Simulation summary

When a freestanding (10-10) thin film (t = 0.71 nm) of trigonal ditantalum nitride (Ta2N) (space group P-3m1) (8 atomic layers, both faces Ta-terminated and cut 0.89 Å above the next Ta layer) is calculated with PBEsol on rescaled r2SCAN geometries (remark: not checked against measurements), the energy per atom relative to the bulk crystal at 0 K (excess atoms referenced to Ta metal) is 0.679 eV per atom and the nominal-area surface energy γ (0 K, excess atoms at the chemical potential of bulk Ta metal) is 2.91 J/m2.